DFT results

With PBE, we obtain for HfZrSiGeO8 (I-4m2) (+1.5% uniaxial strain along [110]) an E_strain of 1.089 meV atom⁻¹ and a uniaxial tensile stress (negative in compression) of 2.167 GPa.
Calculations on PdPtGaAl (P4mm) with LAK (remark: doubtful: it includes the strain energy of another functional's geometry) yield a heat of formation of -0.65 eV atom⁻¹.
With RPBE, we obtain for WMo3Ir2Pt2 (Pmm2) (+1.2% uniaxial strain along [010]) a density of states within about 0.2 eV of the Fermi energy of 0.536 states/eV per atom.
Calculations on Ag3VO4 (P-1) (+3% biaxial strain in the (001) plane) with PBEsol (remark: doubtful: it relaxed to a cell whose proportions differ from the given one's by over 8%) yield a directionally averaged hole effective mass (harmonic mean) of 1.131 m0, an E_strain of 3.499 meV atom⁻¹ and a mean biaxial stress (tension positive) of 1.498 GPa.
Calculations on W3MoS4Se4 (Pm) (+1.5% uniaxial strain along [010]) with PBE yield a directionally averaged hole effective mass (harmonic mean) of 0.749 m0.
With PBE, we obtain for an atomically thin sheet of V2MoReS8 (+3% uniaxial strain in its plane, at right angles to a shortest lattice vector) a work function φ of 5.79 eV.
With r2SCAN, we obtain for an atomically thin sheet of Mo3S4Se2 an E_vac − E_VBM of 5.89 eV.
With PBE, we obtain for Sc3YN (Pm-3m) a heat of formation of -0.52 eV atom⁻¹.